Computed values

According to r2SCAN+U, vanadium(III) oxyfluoride [P2/m, monoclinic] has a shear modulus of 74 GPa and a tensile modulus of 195 GPa.
At the DFT (PBEsol) level, MnFe3Al8 [P42/mnm] (remark: the magnetic order is undecided) shows a maximum atomic magnetic moment μ_max of 1.01 μB, a magnetisation μ_0M of 0.00 T, an unsigned degree of spin polarisation at E_F of 0.00 % and a ferromagnetic stabilization energy relative to the lowest competing magnetic order of -2 meV per magnetic atom.
At the r2SCAN meta-GGA level, the chromium thorium nitride Cr₂Th₃N₆ [I4/mmm, tetragonal] shows a shear modulus of 125 GPa and a tensile modulus of 313 GPa.
At the r2SCAN+rVV10 level, La₂WO₅(O₂) [P1, triclinic] shows a theoretical smallest direct band-gap energy E_g,dir of 3.40 eV.
At the HSE06 hybrid DFT level, HfGeTe₃ [Pnma, orthorhombic] shows a theoretical electronic band gap of 0.56 eV.
At the r2SCAN meta-GGA level, the indium molybdenum oxide In₂MoO₃ [P1, triclinic] shows a theoretical electronic band gap of 0.00 eV.
According to r2SCAN+rVV10, the magnesium niobium ruthenium selenide MgNb₂RuSe₆ [P2/m, monoclinic] (remark: the magnetic order is undecided) has a maximum atomic magnetic moment μ_max of 0.18 μB, a magnetisation μ_0M of 0.00 T, an unsigned degree of spin polarisation at E_F of 0.00 % and a ferromagnetic stabilization energy relative to the lowest competing magnetic order of -4 meV per magnetic atom.
At the PBEsol+DMFT at 600 K level, rutile chromium dioxide [P4₂/mnm, tetragonal] (double counting: following, kelvin: 600) shows a magnetic-ion share of the DOS at whichever edge of that gap has the smaller share of 0.00 %.
At the r2SCAN+DMFT at 600 K with a fixed double counting, paramagnetic level, Ca₇LaNi₄Co₄N₈ [Pmm2, orthorhombic] (double counting: fixed, bands: r2scan, kelvin: 600) shows a band gap of the paramagnetic state from DMFT of 0.0 eV and a DMFT long-time local moment along one axis in the paramagnetic state, maximum over sites of 1.07 μB.
At the r2SCAN meta-GGA level, V3CS2 [R-3m] shows a shear modulus of 89 GPa and a tensile modulus of 222 GPa.
According to r2SCAN+rVV10, Mn₂GeSe₅ [P3m1, trigonal] has a ΔH_f of -0.56 eV per atom.
At the r2SCAN+rVV10 level, Rh₂SiSe₅ [R3̄m, rhombohedral] shows a crystallographic density D_x of 5.96 g/cm3, a signed distance to the hull of all other phases (positive above) of 179 meV atom⁻¹, a cohesive energy of the solid of 4.11 eV per atom and a Fermi-level density of states of 0.14 per eV per atom.
At the r2SCAN meta-GGA level, Fe3IrPd2 [Cmmm] shows a bulk modulus B of 192 GPa.
At the r2SCAN+rVV10 level, the copper mercury tin oxide Cu₂HgSn₂O₄ [P3̄m1, trigonal] shows a V/N of 15.8 Å³ per atom.
At the HSE06 hybrid DFT level, the rhenium osmium carbide Re₂OsC [P6₃mc, hexagonal] shows a theoretical electronic band gap of 0.00 eV.
At the r2SCAN meta-GGA level, intermetallic MnPd [P2₁/c, monoclinic] shows a bulk modulus B of 132 GPa.
According to r2SCAN meta-GGA, YRh(BO3)2 [P2/c] has a ΔH_f of -2.49 eV per atom.
According to r2SCAN meta-GGA, the strontium yttrium tin telluride SrY₂SnTe₂ [P3̄m1, trigonal] has a shear modulus of 31 GPa and a tensile modulus of 76 GPa.
At the r2SCAN meta-GGA level, the lanthanum vanadium germanide La₂V₂Ge₃ [Ima2, orthorhombic] shows a crystallographic density D_x of 6.03 g/cm3, a signed distance to the hull of all other phases (positive above) of 247 meV atom⁻¹, a cohesive energy of the solid of 4.59 eV per atom and a Fermi-level density of states of 0.53 per eV per atom.
According to r2SCAN meta-GGA, Cr₅Ge₃C [P6₃/mcm, hexagonal] has a maximum atomic magnetic moment μ_max of 2.76 μB, a magnetisation μ_0M of 0.89 T, an unsigned degree of spin polarisation at E_F of 72 % and a ferromagnetic stabilization energy relative to the lowest competing magnetic order of -28.1 meV per magnetic atom.
According to vdW-DF3-opt2, BiGeTe [P3̄m1, trigonal] has a total magnetic moment per atom of 0.00 μB/atom.
At the r2SCAN meta-GGA level, the lead titanium nitride PbTi₁₁N₁₁ [P4/nmm, tetragonal] shows a total magnetic moment per atom of 0.00 μB/atom.
According to r2SCAN meta-GGA, the barium strontium zirconium oxide BaSrZrO₄ [P3̄1m, trigonal] has a V/N of 16.7 Å³ per atom.
According to r2SCAN+D4, La₂GeBr₂ [P3̄m1, trigonal] has a crystallographic density D_x of 5.00 g/cm3.
At the an optimally tuned hybrid (PBE-based) level, the lithium titanium phosphide Li₈TiP₄ [P4₂mc, tetragonal] shows a theoretical difference between the minimum direct gap and the fundamental gap with the optimally tuned hybrid functional of 0.00 eV, a tuned short-range Fock exchange fraction α of 19.7 % and a ⟨r²⟩ − ⟨r⟩² of the Wannier function used for tuning of 3.16 Å².
According to r2SCAN+rVV10, intermetallic BaPbSn [P3̄m1, trigonal] has a total magnetic moment per atom of 0.00 μB/atom.
At the PBEsol+DMFT at 600 K with a fixed double counting, paramagnetic level, the dysprosium molybdenum silicide Dy₂Mo₃Si₄ [P2₁/c, monoclinic] (remark: 4f levels left out; 4f moments left out) shows a band gap of the paramagnetic state from DMFT of 0.0 eV, a mass renormalisation factor within DMFT of 1.10, a DMFT electronic specific heat coefficient per formula unit of 7.6 mJ/(mol K²), an instantaneous local moment from dynamical mean-field theory of 1.77 μB and a long-time local moment from DMFT of 0.10 μB.
At the r2SCAN meta-GGA level, the gold ruthenium oxide AuRuO₂ [Pmn2₁, orthorhombic] shows a total magnetic moment per atom of 0.00 μB/atom.
At the r2SCAN+rVV10 level, the sodium lithium sulfide NaLiS [P6₃/mmc, hexagonal] shows a bulk modulus B of 36 GPa.
According to r2SCAN+rVV10, the zinc titanium telluride Zn₂TiTe₄ [P4/mmm, tetragonal] has a ΔH_f of -0.32 eV per atom.
According to r2SCAN+rVV10, the (112) surface of ReTe2Cl12 [P-1] has a specific surface energy of 0.17 J m-2.
According to r2SCAN meta-GGA, GeRuSiO₆ [P1, triclinic] has a crystallographic density D_x of 4.93 g/cm3, a signed distance to the hull of all other phases (positive above) of 65 meV atom⁻¹, a cohesive energy of the solid of 5.49 eV per atom and a Fermi-level density of states of 0.08 per eV per atom.